Computed values

MgCdCs$_2$I$_2$Br$_4$ (I4/mmm, no. 139)
functional: MACE-MPA-0+D3(BJ) (machine-learned potential)
cell volume per atom: 35.5 Å³/atom

Cs2KZrOCl5 (I4mm)
functional: DFT-r2SCAN
remark: doubtful
harmonic average of the effective mass of holes over crystal directions: 2.067 m_e

CdCsP (P6$_3$/mmc, no. 194)
functional: DFT-PBEsol
calculated minimum direct energy gap: 0.331 eV

Ag$_2$ICl (P4/mmm, no. 123)
functional: PET-OMat-S (machine-learned potential)
remark: doubtful: the cell and its end members may not have kept one structure
mixing energy relative to AgCl and AgI in the Fm$\bar{3}$m structure: 16.64 meV per atom

AlZnPdRh (P4mm, no. 99), at 12 gigapascals
functional: DFT-r2SCAN
density of states N(E) averaged over approximately E$_F$ ± 0.2 eV: 0.264 states/eV per atom
⟨v$_F$⟩: 6.644 10⁵ m/s

2H-SnS2 (P-3m1), +2.25% shear strain between [1-100] and [0001]
functional: RS-DDH
calculated VBM–CBM gap: 2.30 eV
measured: unstrained SnS2 (berndtite, P-3m1): band gap = 2.1 eV

MoZrC (P31m, no. 157)
functional: HSE12
calculated VBM–CBM gap: 0.00 eV

W$_2$S$_3$Te (Pm, no. 6)
functional: r2SCAN+D3(BJ)
cell volume per atom: 20.0 Å³/atom

Rh$_4$FeGe$_3$ (P4/mmm, no. 123)
functional: DFT-r2SCAN
remark: without LO-TO splitting
highest-frequency Γ mode without LO–TO splitting: 219 cm^-1

Ti$_3$ZrSi$_4$ (Cm, no. 8), +1% uniaxial strain parallel to [100]
functional: DFT-PBEsol
density of states N(E) averaged over approximately E$_F$ ± 0.2 eV: 0.374 states/eV per atom
strain energy: 0.754 meV per atom
uniaxial normal stress (compression negative): 1.600 GPa

CdNa$_2$STe (P3m1, no. 156), applied [1$\bar{1}$00]–[0001] shear of +3.38%
functional: DFT-PBEsol
calculated minimum direct energy gap: 1.298 eV

AuSrGe$_3$ (I4mm, no. 107)
functional: DFT-PBEsol
ΔE$_f$: -0.46 eV/atom